## bare TiN(100) vs. a-SiO<sub>2</sub>, σ(OH) = 4.1 nm⁻², initial uptake of (2,4-dimethylpentadienyl)(ethylcyclopentadienyl)ruthenium after the inhibitor ethanol (100 Pa; a layer with a one-molecule gap in each cell wherever it stays), precursor at 10 Pa
transition-state theory on r2SCAN+rVV10 (no better than guessing on published processes) results
remark: this method missed its lab check on sticking probabilities; first steps on ideal surfaces, not a film's selectivity; one patch of a glass that a learned potential made; the slab has a lower form; this approach missed its lab check on selectivity; uptake on SiO2 is rough; uptake on TiN(100) is rough
decades of uptake selectivity, TiN(100) over SiO<sub>2</sub>, at 250 °C: -31.6
decades of uptake selectivity, TiN(100) over SiO<sub>2</sub>, at 350 °C: -27.5